First-principles data

crystal & symmetry & case & theory & remark & surface energy [J/m²] \\
\hline
CsCaMnCl$_{6}$ & C2 & (100) facet, 13.8-Å-thick slab & HSE12 & doubtful: it includes the strain energy of another functional's geometry & 0.14 \\
Hf$_{2}$ZrNbN$_{3}$ & R3m & (11$\bar{2}$0) facet, 6.3-Å-thick slab & GGA-PBEsol & - & 2.44 \\